Computed values

oxidation of the Ge–Si bond in SiGe (modeled by the cluster Ge(SiH3)3-SiH3) by H2O2 combined with NH3 in aqueous solution, 3 additional explicit water molecules, 1 M preassociated etchant, stepwise oxidation | ωB97M-V/SMD//B3LYP-D4 (remark: this method missed its lab check; the change with temperature is unreliable; ωB97M-V's barriers for Ge and SiGe are far above those from measured etch rates) | Gibbs energy barrier at 80 °C (largest rise from the reactants or any minimum reached first): 73.8 kJ/mol | log10 of the Eyring rate per bond in s⁻¹ (80 °C, 1 mol/L of preassociated etchant): 2.0
silicon nitride Si-N scission by HF2⁻ with NH4⁺ (aqueous, cluster model Si(NH2)(OH)2-NH2), associative route in 1 M pre-associated etchant with 3 extra explicit solvent waters | ωB97M-V/SMD//B3LYP-D4 (remark: this method missed its lab check; the change with temperature is unreliable; ωB97M-V's Si-N barriers are far below those from measured etch rates) | Gibbs energy barrier at 80 °C (largest rise from the reactants or any minimum reached first): 36.1 kJ/mol | log10 of the Eyring rate per bond in s⁻¹ (80 °C, 1 mol/L of preassociated etchant): 7.5
splitting of Ti(OH)F2-OTi(OH)3 (TiO2 model cluster) at the Ti–O bond by H2O2 (its O–O bond remaining unbroken) under aqueous conditions, plus 3 explicit H2O, etchant conc. 1 M, route beginning with attachment of the incoming group to the metal | ωB97M-V/SMD//B3LYP-D4 (remark: this method missed its lab check; the change with temperature is unreliable; the metal has fewer neighbors than in many solids, so may react far more easily than its film; the metal may hold too few waters; ωB97M-V's barriers on metals are below measured ones; forms with a further bridge, which can be much lower, were left out) | Gibbs energy barrier at 80 °C (largest rise from the reactants or any minimum reached first): 38.1 kJ/mol | log10 of the Eyring rate per bond in s⁻¹ (80 °C, 1 mol/L of etchant): 7.2
acid hydrolysis of the Si–N bond in the silicon nitride cluster model Si(NH2)2(OH)-NHSiH3 by H3O⁺ in aqueous solution, microsolvated by 4 extra waters, 1 mol/L etchant, associative route | ωB97M-V/SMD//B3LYP-D4 (remark: this method missed its lab check; the change with temperature is unreliable; probably overstates the barrier, as another protonated group would leave first; ωB97M-V's Si-N barriers are far below those from measured etch rates) | Gibbs energy barrier at 80 °C (largest rise from the reactants or any minimum reached first): 66.2 kJ/mol | log10 of the Eyring rate per bond in s⁻¹ (80 °C, 1 mol/L of etchant): 3.1 | Gibbs energy barrier at 160 °C (largest rise from the reactants or any minimum reached first): 69.1 kJ/mol | log10 of the Eyring rate per bond in s⁻¹ (160 °C, 1 mol/L of etchant): 4.6
Si(OH)3-H Si-H oxidation by H2O2 with HCl, aqueous, 3 additional explicit water molecules, 1 M preassociated etchant, stepwise oxidation | ωB97M-V/SMD//B3LYP-D4 (remark: this method missed its lab check; the change with temperature is unreliable) | Gibbs energy barrier at 80 °C (largest rise from the reactants or any minimum reached first): 122.3 kJ/mol | log10 of the Eyring rate per bond in s⁻¹ (80 °C, 1 mol/L of preassociated etchant): -5.2
aqueous Zr(OH)3-OZr(OH)3 + H3PO4 reaction (Zr–O cleavage, ZrO2 cluster model), plus 6 explicit H2O, etchant conc. 1 M, route beginning with attachment of the incoming group to the metal | ωB97M-V/SMD//B3LYP-D4 (remark: this method missed its lab check; the change with temperature is unreliable; the metal has fewer neighbors than in many solids, so may react far more easily than its film; the metal may hold too few waters; ωB97M-V's barriers on metals are below measured ones; forms with a further bridge, which can be much lower, were left out) | Gibbs energy barrier at 80 °C (largest rise from the reactants or any minimum reached first, even off the path): 61.4 kJ/mol | log10 of the Eyring rate per bond in s⁻¹ (80 °C, 1 mol/L of etchant): 3.8 | Gibbs energy barrier at 160 °C (largest rise from the reactants or any minimum reached first, even off the path): 61.0 kJ/mol | log10 of the Eyring rate per bond in s⁻¹ (160 °C, 1 mol/L of etchant): 5.6
the aqueous cleavage of the Sn-O bond of Sn(OH)2F-OSn(OH)3 (a cluster model of SnO2) by H3PO4, 3 further explicit waters, etchant at 1 mol/L, a path on which the metal first binds the new group | ωB97M-V/SMD//B3LYP-D4 (remark: this method missed its lab check; the change with temperature is unreliable; rough, as its top isn't a saddle; the metal has fewer neighbors than in many solids, so may react far more easily than its film; the metal may hold too few waters; ωB97M-V's barriers on metals are below measured ones; forms with a further bridge, which can be much lower, were left out) | Gibbs energy barrier at 80 °C (largest rise from the reactants or any minimum reached first): 63.6 kJ/mol | log10 of the Eyring rate per bond in s⁻¹ (80 °C, 1 mol/L of etchant): 3.5 | Gibbs energy barrier at 160 °C (largest rise from the reactants or any minimum reached first): 63.8 kJ/mol | log10 of the Eyring rate per bond in s⁻¹ (160 °C, 1 mol/L of etchant): 5.3
aqueous cleavage of the Ti-O bond of Ti(OH)3-OSi(OH)3 (a cluster model of a silicate of Ti) by acid hydrolysis with H3O⁺, 3 extra explicit H2O, [etchant] = 1 M, hydrolysis pathway | ωB97M-V/SMD//B3LYP-D4 (remark: this method missed its lab check; the change with temperature is unreliable; the metal has fewer neighbors than in many solids, so may react far more easily than its film; the metal may hold too few waters; ωB97M-V's barriers on metals are below measured ones; forms with a further bridge, which can be much lower, were left out) | Gibbs energy barrier at 80 °C (largest rise from the reactants or any minimum reached first): 37.9 kJ/mol | log10 of the Eyring rate per bond in s⁻¹ (80 °C, 1 mol/L of etchant): 7.3 | Gibbs energy barrier at 160 °C (largest rise from the reactants or any minimum reached first): 55.6 kJ/mol | log10 of the Eyring rate per bond in s⁻¹ (160 °C, 1 mol/L of etchant): 6.3
aqueous cleavage of the Si-Si bond of SiF3-SiH2CH3 (a cluster model of carbon-doped silicon) by HF, microsolvated by 3 extra waters, 1 mol/L etchant, associative route | ωB97M-V/SMD//B3LYP-D4 (remark: this method missed its lab check; the change with temperature is unreliable) | Gibbs energy barrier at 80 °C (largest rise from the reactants or any minimum reached first): 137.4 kJ/mol | log10 of the Eyring rate per bond in s⁻¹ (80 °C, 1 mol/L of etchant): -7.5
oxidation by aqueous H2O2 plus HCl of the Si-Si back bond of SiF-Si at a corner of an H-capped Si10 cluster ((111) model), 3 additional explicit water molecules, 1 M preassociated etchant, stepwise oxidation | ωB97M-V/SMD//B3LYP-D4 (remark: this method missed its lab check; the change with temperature is unreliable) | Gibbs energy barrier at 80 °C (largest rise from the reactants or any minimum reached first): 110.9 kJ/mol | log10 of the Eyring rate per bond in s⁻¹ (80 °C, 1 mol/L of preassociated etchant): -3.5
the aqueous cleavage of the Hf-O bond of HfF3-OHf(OH)3 (a cluster model of HfO2) by acid hydrolysis with H3O⁺, 3 further explicit waters, etchant at 1 mol/L, hydrolysis | ωB97M-V/SMD//B3LYP-D4 (remark: this method missed its lab check; the change with temperature is unreliable; the metal has fewer neighbors than in many solids, so may react far more easily than its film; the metal may hold too few waters; ωB97M-V's barriers on metals are below measured ones; forms with a further bridge, which can be much lower, were left out) | Gibbs energy barrier at 80 °C (largest rise from the reactants or any minimum reached first): 72.5 kJ/mol | log10 of the Eyring rate per bond in s⁻¹ (80 °C, 1 mol/L of etchant): 2.1 | Gibbs energy barrier at 160 °C (largest rise from the reactants or any minimum reached first): 73.2 kJ/mol | log10 of the Eyring rate per bond in s⁻¹ (160 °C, 1 mol/L of etchant): 4.1
aqueous cleavage of the Si-H bond of Si(OSiH3)2(SiH3)-H (a cluster model of silicon's native oxide) by HF with H3O⁺, associative route in 1 M pre-associated etchant with 3 extra explicit solvent waters | ωB97M-V/SMD//B3LYP-D4 (remark: this method missed its lab check; the change with temperature is unreliable) | Gibbs energy barrier at 80 °C (largest rise from the reactants or any minimum reached first): 94.5 kJ/mol | log10 of the Eyring rate per bond in s⁻¹ (80 °C, 1 mol/L of preassociated etchant): -1.1
Si-Si bond oxidation of SiH(OSiH3)2-SiH3 (cluster model of silicon's native oxide) by H2O2 with HCl in aqueous solution, microsolvated by 3 additional waters, 1 M etchant with its components preassociated, oxidation in a single step | ωB97M-V/SMD//B3LYP-D4 (remark: this method missed its lab check; the change with temperature is unreliable) | Gibbs energy barrier at 80 °C (largest rise from the reactants or any minimum reached first): 128.5 kJ/mol | log10 of the Eyring rate per bond in s⁻¹ (80 °C, 1 mol/L of preassociated etchant): -6.1
Si–O bond cleavage in SiF3-OHf(OH)3 (hafnium silicate cluster model) by HF in aqueous solution, microsolvated by 3 extra waters, 1 mol/L etchant, associative route | ωB97M-V/SMD//B3LYP-D4 (remark: this method missed its lab check; the change with temperature is unreliable; the metal has fewer neighbors than in many solids, so may react far more easily than its film; the metal may hold too few waters; forms with a further bridge, which can be much lower, were left out) | Gibbs energy barrier at 80 °C (largest rise from the reactants or any minimum reached first): 44.3 kJ/mol | log10 of the Eyring rate per bond in s⁻¹ (80 °C, 1 mol/L of etchant): 6.3